First-principles data

- V_N+Cl near the SiO2-on-Si3N4 interface, at a depth of 1.1 Å in amorphous SiO2 from interface 1: HISS (remark: one site in one model; the defect moves or rebonds away from this site; its rebonding leaves an atom further out short of a bond; not checked against measurements) E_bind of Cl (isolated-atom reference, positive = stable against loss of the atom), same charge 0 with and without the atom 0.77 eV, Cl binding energy with E_F at the valence band edge of a-Si3N4 (free-atom reference, positive = bound) 3.50 eV, energy gain on capture of a free Cl atom (positive if bound), Fermi level at the centre of the a-Si3N4 gap 0.77 eV, binding energy E_b referenced to an isolated Cl atom, positive for a bound state, for the Fermi level at the conduction band minimum of amorphous Si3N4 -0.87 eV
- near-interface Ge DB (three Ge back bonds) with extra Cl in HfO2/Ge(001), 0.4 Å deep in Ge, interface 1, top HfO2/Ge(001) interface: HSE06 (remark: one site in one model; the site was built around H, so may be tight; a lower structure may be missing; not checked against measurements) E_bind of Cl (isolated-atom reference, positive = stable against loss of the atom), same charge 0 with and without the atom 1.87 eV, BE relative to gas-phase atomic Cl (E_F − E_V = 0 in Ge, positive = favorable binding) 1.87 eV, binding energy referenced to a single Cl atom in vacuum (Fermi level midway between the Ge VBM and CBM, positive for exothermic binding) 1.61 eV, E_b vs. free Cl atom (E_F = E_C of Ge, positive if bound) 1.28 eV
- an N dangling bond (backed by three Ga) with added Cl near the interface of Si3N4 on the polar faces of Al0.25Ga0.75N, 1.0 Å into the Al0.25Ga0.75N from interface 2, the N face, (000-1), of Al0.25Ga0.75N against Si3N4: HISS (remark: one site in one model; the site was built around H, so may be tight; a lower structure may be missing; the passivant doesn't stay bonded at the defect; the defect moves or rebonds away from this site; not checked against measurements) E_bind of Cl (isolated-atom reference, positive = stable against loss of the atom), same charge -1 with and without the atom -0.44 eV, Cl binding energy E_b (free-atom reference, positive if bound, E_F at the Al0.25Ga0.75N CBM) 2.04 eV
- extra Cl atom at the dangling bond of a C atom bound to three Si atoms in the vicinity of the Al2O3/4H-SiC(0001) interface, 1.0 Å into the 4H-SiC from its (000-1) carbon-face interface with Al2O3 (interface 2): HSE06 (remark: one site in one model; the site was built around H, so may be tight; a lower structure may be missing; includes a wider rearrangement of the stack; not checked against measurements) E_bind of Cl (isolated-atom reference, positive = stable against loss of the atom), same charge 0 with and without the atom 2.41 eV, binding energy relative to an isolated Cl atom (positive if bound) with the Fermi level at the 4H-SiC valence band maximum 2.41 eV
- dangling-bond center Ga2In≡As• with added Cl near the interface of Al2O3-capped In0.5Ga0.5As(110), In0.5Ga0.5As side of interface 2, the lower (110) face of In0.5Ga0.5As against Al2O3, 1.0 Å in: HSE06 (remark: one site in one model; the site was built around H, so may be tight; a lower structure may be missing; the passivant doesn't stay bonded at the defect; the defect moves or rebonds away from this site; not checked against measurements) E_bind of Cl (isolated-atom reference, positive = stable against loss of the atom), same charge -1 with and without the atom 0.31 eV